Simulation summary

## hexagonal BN, pair made of interstitial H and a B antisite on the N site (H$_{\mathrm{i}}$–B$_{\mathrm{N}}$), at the measured lattice, charge 0, spin 1/2, about Cs symmetry, nucleus: H with 2 B at 1.24 to 1.38 Å, part of the defect, 1.24 Å from the atom with the most spin
DFT-HSE06 results
isotropic component of the ¹H hyperfine tensor: 34.6 MHz
¹H dipolar hyperfine coupling T (A∥ = a$_{iso}$ + 2T): -10.1 MHz
spin density integrated over the atom's Voronoi cell: 0.079 electrons
s-projected spin magnetization within the atom's PAW sphere: 0.009 electrons
site-projected net spin of p character (PAW sphere): 0.003 electrons